First-principles data

ligand substitution [Sr(H2O)9]²⁺ + NH2OH ⇄ [Sr(NH2OH)(H2O)7]²⁺ + 2 H2O in aqueous medium, ligand, in any protonation state: hydroxylamine by ωB97M-V/SMD//B3LYP-D4 with no outer waters (remark: this method missed its lab check; the method's mean absolute error on like measurements is 8.1 log units) -> lg K for complex formation at 25 °C -0.5, ΔG° of reaction at 25 °C 3.1 kJ mol⁻¹
ZrO2 (polar orthorhombic, Pca2_1) co-doped with La on 3.12% and Ga on 3.12% of cation sites, with charge-compensating vacancies on 1.56% of the O sublattice, fully relaxed (zero stress), one Zr30LaGaO63 SQS realization, single ferroelectric domain, Voigt axes 1 ∥ long lattice vector and 3 ∥ P counted from fluorite by r²SCAN (remark: not checked against measurements) -> stiffness matrix element C11 334 GPa, stiffness matrix element C22 341 GPa, stiffness matrix element C33 343 GPa, stiffness matrix element C23 110 GPa, stiffness matrix element C13 96 GPa, stiffness matrix element C12 125 GPa
α-cristobalite SiO2(101) with 4.9 single silanols per nm², etch step (*O)3SiF + CHF3(g) → (*O)2SiF2 + *OCHF2 (CHF3 breaking the Si-O back bond), 1.63 nm² cell by HSE06-D3(BJ)//r²SCAN+rVV10 with a CCSD(T) cluster correction (remark: r2SCAN+rVV10 missed its lab check on barriers) -> forward barrier from the adsorbed state 3.18 eV, energy of the transition state with respect to the infinitely separated reactants 2.88 eV, ΔE‡_rev 2.45 eV, effective activation energy Ea,eff (greatest rise from any state to any later state) 3.18 eV
(0001)-oriented α-Al2O3 with its surface hydroxylated to 15.3 bridging OH per nm², Si atom (in C6H15O3Si; bonded to 3 O, and to O of the surface) of the adsorbed product of the step O-H* + Si(OEt)4 → O-Si(OEt)3* + EtOH, 0.73 nm⁻² coverage by r²SCAN on r²SCAN+rVV10 geometries (remark: the product may have lower forms) -> ground-state Bader charge of Si 3.20 e, Bader charge on core-ionised Si, counting the hole's positive charge 3.42 e, Bader electrons gained by the adsorbate upon core-hole creation (overestimates the charge transfer) 0.27
Mo(110) + (2×1)-O(3-fold hollow) at θ = 1/2, reaction Hf(NMe2)4 → C8H23HfN4* + H* (by C-H scission, on the surface's metal atoms; Hf(NMe2)4 = tetrakis(dimethylamido)hafnium), 1.12 nm² supercell by r²SCAN+rVV10 (remark: crowded by its periodic images; other bonds change too) -> atoms-in-molecules (AIM) charge of the reacting C atom at the transition state 0.26 e, atoms-in-molecules (AIM) charge of the reacting H atom at the transition state -0.27 e
aqueous-phase reaction between H2O2 and Si(OH)(GeH3)3 forming H2O and Si(OH)(GeH3)2(OGeH3), 1 molar in pure water, molecules treated as undissociated, explicit solvent omitted by r²SCAN-D4/SMD//B3LYP-D4 (remark: checked against only a few measurements) -> ΔG_rxn at 25 °C -434.9 kJ mol⁻¹
triclinic ordered Hf0.5Zr0.5O2 [P-1], Mg replacing Hf, alloy with an ordered atomic arrangement by r²SCAN (remark: this charge state isn't settled) -> Bader charge of the Mg atom in charge state +1 1.77 e
monoclinic hafnium(IV) oxide [P21/c], interstitial N, charge state +2, total spin 1/2, approximate point group C1 by DD-PBE0 on HSE06 geometries -> combined contribution of all hafnium atoms to the net spin magnetisation 0.01 electrons, combined contribution of all nitrogen atoms to the net spin magnetisation 0.67 electrons, combined contribution of all oxygen atoms to the net spin magnetisation 0.31 electrons
clean surface of InGaZnO4 in the amorphous phase, C atom (in C6H15InN; bonded to 2 H, C and In) of reacted (3-dimethylaminopropyl)dimethylindium (split into C6H15InN (on O) and CH3 (on In)), 0.86 nm⁻² coverage by r²SCAN ΔSCF on r²SCAN+rVV10 geometries (remark: its lab check passed, but had no case like this; one small patch, and a learned potential made the glass; other products may be lower) -> C 1s XPS peak position on a binding-energy scale zeroed at the adsorbate-free surface's vacuum level and calibrated with one measured line 289.62 eV
wet-etch step in which aqueous F⁻ breaks the Nb-O bond of the Nb2O5 cluster model NbO(OH)2-ONbO(OH)2, 3 additional explicit waters, etchant concentration 1 mol/L, via initial coordination of the entering group to the metal by ωB97M-V/SMD//B3LYP-D4 (remark: this method missed its lab check; includes the metal's uptake of water; the metal may hold too few waters; forms with a further bridge, which can be much lower, were left out) -> electronic energy of the entrance-channel complex relative to the separated-reactant asymptote -83.5 kJ mol⁻¹, electronic energy of the first saddle point (Nb–F bond formation) measured from the separated reactants -81.6 kJ mol⁻¹, electronic energy change from separated reactants to the intermediate in which the metal has gained a ligand other than water and the bond is still intact -125.9 kJ mol⁻¹, electronic energy change from the isolated reactants to transition state 2 (Nb-O bond dissociation) -77.9 kJ mol⁻¹, electronic energy change from the isolated reactants to the product complex -85.4 kJ mol⁻¹
reaction Al(CH3)3* + ScCl3* → Al(CH3)3Cl* + ScCl2* on the Al/Sc-terminated Al3Sc(111) surface by harmonic transition-state theory on RPBE//rev-vdW-DF2 (remark: an adsorbate has partly split; a lower minimum than the products' lies just after the saddle; only an estimate, as no saddle converged) -> log10 of the site-normalized backward rate constant in s⁻¹ at unit coverages, 300 °C 10.7
4H-carborundum, interstitial As diffusion, path: the lowest for long-range travel within one plane, charge +3 by r²SCAN (remark: a rival form or path lies close; not checked against measurements) -> energy barrier to migration with the cell volume changed hydrostatically by -1.5% 1.929 eV, energy barrier to migration with the cell volume changed hydrostatically by +1.5% 2.375 eV, migration energy at -2% biaxial strain in the (001) plane 1.654 eV, migration energy at +2% biaxial strain in the (001) plane 2.712 eV, activation energy for migration in the most favorable orientation, uniaxially stressed along [100] to -1% strain 2.036 eV, activation energy for migration in the most favorable orientation, uniaxially stressed along [100] to +1% strain 2.264 eV
a-InGaZnO (In:Ga:Zn = 1:3:6), H atom (neighbours Ga at 1.61 Å (which has 4 O), Zn at 1.81 Å (4 O); nearest O at 2.32 and 2.48 Å) at an O vacancy holding one H (charge 0; as H on metal; the missing O was bonded to 1 Ga and 3 Zn; nearest metals Zn at 1.5 Å, Ga at 2.1 Å, Zn at 2.6 Å, Zn at 3.1 Å and Ga at 3.2 Å) by r²SCAN (remark: a learned potential made the glass; this form is never the stable one in HSE06) -> atomic s spin population ρs in the PAW sphere 0.002 electrons
pair of neutral Sr and Xe atoms in vacuum, ΔE = E_pair − ΣE_atom, lowest electronic state identified by scalar-relativistic CCSD(T) (remark: not checked against measurements) -> pair interaction energy at an interatomic distance of 0.9 Å 406.3 eV, pair interaction energy at an interatomic distance of 1 Å 275.6 eV, pair interaction energy at an interatomic distance of 1.1 Å 193.3 eV, pair interaction energy at an interatomic distance of 1.2 Å 137.9 eV, pair interaction energy at an interatomic distance of 1.3 Å 99.24 eV, pair interaction energy at an interatomic distance of 1.4 Å 72.77 eV
clean copper (111) surface, reaction Hf(NMe2)4 → Hf(NMe2)3* + NMe2* (Hf(NMe2)4 = tetrakis(dimethylamido)hafnium) at a full inhibitor layer of pyrrole (bound by pyrrole → C4H4N* + ½ H2; 4.0 per nm²), less one molecule per cell,, 1.48 nm² supercell by optB88-vdW//r²SCAN+rVV10 (remark: not checked against measurements; the inhibitors move aside, over an unknown barrier) -> reaction energy to the adsorbed products, relative to the separated reactants -1.55 eV
the reaction Ru(C6H6)(chd)* → Ru(cyclo[CCHCHCHCHCH])(chd)* + H* on Ru(0001) precovered with 3.8 NH per nm², 1.59 nm² cell, chd: 1,3-cyclohexadiene by harmonic transition-state theory on r²SCAN+rVV10//rev-vdW-DF2 (remark: the same calculation in rev-vdW-DF2 missed its lab check on clean surfaces' barriers; may be too fast, as any rise to the separated fragments isn't counted) -> log10 k_fwd (s⁻¹) at 200 °C 5.2, log10 k_fwd (s⁻¹) at 300 °C 6.6, log10 k_fwd (s⁻¹) at 400 °C 7.6
NiAl [Pm-3m], interstitial Ni by RPBE (remark: not checked against measurements) -> effective defect formation energy in the stoichiometric compound at 300 °C 3.60 eV
breaking of the Ge-Ge bond by HF in aqueous solution (SiGe modeled as the cluster Ge(SiH3)2(OH)-GeH3), 3 additional explicit waters, etchant concentration 1 mol/L, direct mechanism with no adduct formation, alternative to the lowest-energy path located by ωB97M-V/C-PCM//B3LYP-D4 (remark: this method missed its lab check; ωB97M-V's barriers for Ge and SiGe are far above those from measured etch rates) -> largest free energy barrier at 25 °C measured from the reactants or any preceding minimum 151.2 kJ mol⁻¹
pair of neutral Al and Rh atoms in vacuum, ΔE = E_pair − ΣE_atom, lowest electronic state identified by scalar-relativistic Hartree-Fock (remark: not checked against measurements) -> pair interaction energy at an interatomic distance of 1.8 Å 1.760 eV, pair interaction energy at an interatomic distance of 2 Å 0.216 eV
low-k organosilicate glass (SiCOH) with a 1:1 CH3:Si ratio (Si22C22O33H66 supercell), reaction Si-CH3 + H2 → Si-H + CH4 of one molecule with one Si-CH3 bond, for one representative 1.84 Å Si–C bond, attacked Si coordinated by 3 O and 1 C, leaving C by 3 H and 1 Si, at 111°, 111° and 111° to the breaking bond by transition-state theory on r²SCAN+rVV10 (remark: not checked against measurements; the glass is a bond-switching model; other bonds change too; no tunnelling or back reaction) -> decadic logarithm of the kinetic prefactor in s⁻¹ with the zero-point vibrational term at 900 °C 8.6
AlN (wurtzite), Mg content 16.7% and Hf content 16.7% of cation sites, (0001) epitaxial film, -3% biaxial strain, alloy modeled by one Al32Mg8Hf8N48 SQS by r²SCAN (remark: not checked against measurements) -> lattice constant a 3.142 angstrom, unit-cell edge c 5.184 angstrom
initially bare TiN(100), after adsorbing 11.2 F per nm², removal of one surface atom as NF3(g), 0.71 nm² cell by r²SCAN+rVV10 (remark: not checked against measurements; an upper bound; the slab may be too thin) -> ΔE_removal at the most favorable site found, with any ligands drawn from the surface 13.39 eV
gaseous OsOF, name: fluorooxoosmium by ωB97M-V//ωB97X-D3(BJ) (remark: spin-contaminated) -> Os 6s contribution to the hole orbital after ionisation without geometry relaxation 50 %, Os 5d contribution to the hole orbital after ionisation without geometry relaxation 41 %, O 2p contribution to the hole orbital after ionisation without geometry relaxation 7 %, r_rms of the orbital vacated on vertical ionisation 1.4 angstrom
the reaction Cu(P(CH3)3)(Cp)* → Cu(P(CH3)3)* + (Cp)* on Al-terminated θ-CuAl2(001) by rev-vdW-DF2 (remark: this method missed its lab check; the saddle has no imaginary mode on a rigid slab) -> activation energy (Ea) relative to the adsorbed reactant state 0.04 eV, transition-state energy relative to the gas-phase reactant -1.73 eV
amorphous indium-gallium oxide (1:5 In:Ga), Ga atom (neighbours O at 1.86, 1.87, 1.88 and 1.92 Å; nearest metal Ga at 3.01 Å; 2.22 Å from the defect) at an O vacancy (charge +1; the missing O was bonded to 1 In and 3 Ga; nearest metals Ga at 1.9 Å, Ga at 2.2 Å, Ga at 2.3 Å, In at 2.5 Å and Ga at 3.4 Å) by r²SCAN (remark: not checked against measurements; a learned potential made the glass; this method's Ga and In couplings were 30 to 70% too small in two measured radicals; the isotropic part lacks core polarization; this form is never the stable one in HSE06) -> ⁶⁹Ga isotropic hyperfine coupling constant 195 MHz, smallest-magnitude principal value of the ⁶⁹Ga hyperfine tensor 187 MHz, principal ⁶⁹Ga hyperfine coupling constant of intermediate magnitude 188 MHz, largest-magnitude ⁶⁹Ga A-tensor principal component 212 MHz
the reaction AlH(CH3)2I* → AlH(CH3)2* + I* on Al-terminated γ-TiAl(110) by harmonic transition-state theory on RPBE//rev-vdW-DF2 (remark: an adsorbate has partly split; only an estimate, as no saddle converged) -> log10 k_fwd (s⁻¹) at 200 °C 10.3, log10 k_fwd (s⁻¹) at 300 °C 10.7, log10 k_fwd (s⁻¹) at 400 °C 10.9
amorphous Si3N4 with 4.3 NH2 and 4.3 NH per 100 Å² of surface, RuO4 adsorbed on a full inhibitor layer of methanesulfonic acid (bound by MeSO3H + NH2* → CH3SO3* + NH3; 3.4 per nm²), less one molecule per cell,, surface cell area 1.16 nm², p = 10 Pa by transition-state theory on rev-vdW-DF2//r²SCAN+rVV10 (remark: not checked against measurements; one patch of a glass that a learned potential made; the slab has a lower form; with estimated vibrations) -> log10 of the equilibrium fractional coverage of the molecular (non-dissociated) precursor state at 250 °C, ignoring its reactions -6.7
amorphous In-Ga oxide (In:Ga = 1:2), Ga atom (bonded to 4 O; 2.19 Å from the defect) at an O vacancy (charge +2; the missing O was bonded to 1 In and 2 Ga; nearest metals Ga at 1.8 Å, Ga at 2.2 Å, In at 2.7 Å, Ga at 3.5 Å and Ga at 3.5 Å) by HSE06 on r²SCAN geometries (remark: such values missed their lab check; a learned potential made the glass; includes a lasting rearrangement of the glass) -> ⁷¹Ga QCC (C_Q) 23.2 MHz
amorphous In-Zn oxide (In:Zn = 1:3), O atom (bonded to 3 Zn; 2.98 Å from the defect) at an O vacancy (charge 0; the missing O was bonded to 4 Zn; nearest metals Zn at 1.5 Å, Zn at 1.9 Å, Zn at 2.2 Å, Zn at 2.3 Å and Zn at 3.3 Å) by r²SCAN (remark: not checked against measurements; a learned potential made the glass; includes a lasting rearrangement of the glass; with the core hole its sign may differ) -> O 1s BE shift (initial state only) vs. mean O BE of the defect-free film -0.72 eV, change in the atom's initial-state O 1s binding energy on introducing the defect -0.22 eV
clean Si(100)-p(2×2) with buckled dimers, Si atom (bonded to 3 Cl and Si) of intact adsorbed Si2Cl6, 0.85 nm⁻² coverage by r²SCAN+rVV10 (remark: at best metastable, as a reacted form is lower) -> length of the shortest silicon–chlorine bond 2.04 angstrom, maximum bond distance r_max(Si–Cl) 2.34 angstrom, internuclear distance of the silicon-silicon bond 2.47 angstrom, height h above the top non-H atom of the adsorbate-free slab 3.0 angstrom
the reaction CH3CH2OH* → CH2CH2OH* + H* on Rh(111) precovered with 9.9 CO per nm², 1.01 nm² cell by RPBE//rev-vdW-DF2 -> activation barrier for the back reaction starting from separately adsorbed products 0.39 eV, ΔEa,app (covered − clean), with gas-phase reference states 1.27 eV
the gas-phase dissociation HfCl3(NMe2)⁻ → HfCl2(NMe2)⁻ + Cl by ωB97M-V//ωB97X-D3(BJ) (remark: not checked against measurements) -> fragmentation energy at 0 K 5.07 eV